compound; system; theory; remark; electron affinity E_vac − EC (bulk EC, avg. of both faces) [eV]
vacuum-separated ZrO2 (001) slab containing 6 cation layers and constructed from the monoclinic structure (space group P21/c); double-sided HCl adsorption, 2 per side per 27 Å² cell; r2SCAN+rVV10; "not checked against measurements; sensitive to the arrangement of H; the k-mesh can miss a band edge"; 4.85
a free-standing (010) film of 6 cation layers cut from polar orthorhombic (Pca21) HfO2; polar axis c, with 2 NH3 taken up on each face per 26 Å² cell; one-shot HSE06 on r2SCAN+rVV10 orbitals and geometries; "not checked against measurements; sensitive to the arrangement of H; the k-mesh can miss a band edge"; -0.23